First-principles data

The initial uptake of bis(ethylcyclopentadienyl)ruthenium after the inhibitor (dimethylamino)trimethylsilane (100 Pa; a layer with a one-molecule gap in each cell wherever it stays, which leaves SiOCH with none) on clean W(110) vs. SiOCH modelled as methylated a-SiO2 with 2.8 Si-CH3/nm² and 1.4 OH/nm² (precursor supplied at 10 Pa) was studied in transition-state theory on optB88-vdW//r²SCAN+rVV10 (no better than guessing on published processes) (remark: r2SCAN+rVV10 missed its lab check on sticking probabilities; first steps on ideal surfaces, not a film's selectivity; one patch of a glass that a learned potential made; the slab may have a lower form; this approach missed its lab check on selectivity; uptake on SiOCH may be too high; uptake on W(110) may be too high), where its log10 uptake rate on W(110) minus log10 uptake rate on SiOCH at 250 °C equals 14.7 and its log10 uptake rate on W(110) minus log10 uptake rate on SiOCH at 350 °C equals 12.4.